compound & symmetry & case & functional & remark & result \\
\hline
magnesium metagermanate & C2/m & - & r2SCAN & - & lowest optical phonon frequency at Γ (imaginary shown as negative) 109.2 cm^-1; directionally averaged lattice thermal conductivity κ$_L$ at 300 K 23.93 W m⁻¹ K⁻¹; orientation-averaged phonon thermal conductivity at 300 K for isotopically pure material 24.96 W m⁻¹ K⁻¹ \\
ScAgCuIn & F-43m & -1% biaxial strain in the (001) plane & PBEsol & - & lowest optical phonon frequency at Γ (imaginary shown as negative) 106.0 cm^-1 \\
LaYInZn & F-43m & - & HSE06 & - & lowest optical phonon frequency at Γ (imaginary shown as negative) 98.61 cm^-1 \\
PbCdSSe & R3m & - & PBEsol & - & lowest optical phonon frequency at Γ (imaginary shown as negative) 64.82 cm^-1 \\
Li$_2$KInCl$_6$ & R-3 & - & r2SCAN & - & lowest optical phonon frequency at Γ (imaginary shown as negative) 70.70 cm^-1; ⟨ε$_∞$⟩ 2.527; static refractive index n(0) averaged over directions 1.590; birefringence n$_∥$ − n$_⊥$ relative to the optic axis -0.104 \\
FeCoNi$_2$ & P4/mmm & -2% biaxial strain in the (001) plane & MACE-MPA-0 (machine-learned potential) & - & lowest optical phonon frequency at Γ (imaginary shown as negative) 182.2 cm^-1 \\
CaMgTl$_2$ & Fm-3m & - & PBEsol & - & lowest optical phonon frequency at Γ (imaginary shown as negative) 63.02 cm^-1 \\
Mn$_3$Ge & I4/mmm & -0.5% biaxial strain in the (100) plane & PBEsol & not the ground state & lowest optical phonon frequency at Γ (imaginary shown as negative) 219.2 cm^-1 \\
Y$_2$SH$_4$ & R-3m & - & MACE-MPA-0 (machine-learned potential) & - & lowest optical phonon frequency at Γ (imaginary shown as negative) 106.7 cm^-1 \\
Ta$_5$Pt & Cmmm & - & MACE-MPA-0 (machine-learned potential) & - & lowest optical phonon frequency at Γ (imaginary shown as negative) 90.21 cm^-1 \\
V5Ni & P2/m & +1.5% biaxial strain in the (001) plane & r2SCAN & - & lowest optical phonon frequency at Γ (imaginary shown as negative) 139.8 cm^-1 \\
Cd$_2$Mg$_2$SSe$_3$ & P3m1 & - & MACE-MPA-0 (machine-learned potential) & - & lowest optical phonon frequency at Γ (imaginary shown as negative) 31.16 cm^-1 \\
KNa$_2$TlBrCl$_3$ & Pm & -1.5% biaxial strain in the (001) plane & SevenNet-0 (machine-learned potential) & - & lowest optical phonon frequency at Γ (imaginary shown as negative) 44.58 cm^-1 \\
TiRuFeGe & F-43m & -1.5% uniaxial strain along [001] & HSE06 & - & lowest optical phonon frequency at Γ (imaginary shown as negative) 229.9 cm^-1 \\
HfTi2Ag3 & P4/mmm & - & r2SCAN & - & lowest optical phonon frequency at Γ (imaginary shown as negative) 62.53 cm^-1 \\
B2NP & P-4m2 & - & r2SCAN & - & lowest optical phonon frequency at Γ (imaginary shown as negative) 427.9 cm^-1 \\
Ca$_2$AuO$_2$Br & R-3m & - & r2SCAN & - & lowest optical phonon frequency at Γ (imaginary shown as negative) 71.82 cm^-1; ⟨ε$_∞$⟩ 4.033; static refractive index n(0) averaged over directions 2.008; birefringence n$_∥$ − n$_⊥$ relative to the optic axis -0.040 \\
Ta$_2$AgAl & I4/mmm & - & PBEsol & - & lowest optical phonon frequency at Γ (imaginary shown as negative) 116.4 cm^-1; basal-plane resistivity due to electron-phonon scattering at 300 K 11.33 μΩ cm; phonon resistivity ρ$_{ph}$ parallel to c at T = 300 K 34.98 μΩ cm; electron-phonon coupling parameter 0.359; mean free path of electrons at 300 K 8.178 nm \\
Bi2Se3 & R-3c & on the lattice of Bi2S3 & r²SCAN+D4 & - & lowest optical phonon frequency at Γ (imaginary shown as negative) 14.42 cm^-1 \\
NbAsS & Immm & - & PET-MAD-S 1.6 (machine-learned potential) & - & lowest optical phonon frequency at Γ (imaginary shown as negative) 111.9 cm^-1 \\
Ag$_2$H$_6$As$_2$IBr & Pm & - & r²SCAN+D4 & - & lowest optical phonon frequency at Γ (imaginary shown as negative) 18.66 cm^-1; ⟨ε$_∞$⟩ 4.086; static refractive index n(0) averaged over directions 2.021 \\
Ca2HfZrAs4 & P2/m & - & PBEsol & - & lowest optical phonon frequency at Γ (imaginary shown as negative) 82.59 cm^-1 \\
ZrSn2S2Se4 & P3m1 & +1.2% uniaxial strain along [0001] & MACE-MPA-0+D3(BJ) (machine-learned potential) & - & lowest optical phonon frequency at Γ (imaginary shown as negative) 17.19 cm^-1 \\
SrAgBi & I4$_1$md & at 4 GPa & MACE-MPA-0 (machine-learned potential) & - & lowest optical phonon frequency at Γ (imaginary shown as negative) 30.74 cm^-1 \\